Simulation summary

We ran ωB97M-V//ωB97X-D3(BJ) on the gas-phase dissociation Pt(CO)3(py) → Pt(CO)2(py) + CO (py: pyridine) (remark: not checked against measurements) and found that its energy required to break the bond at T = 0 K is 0.64 eV.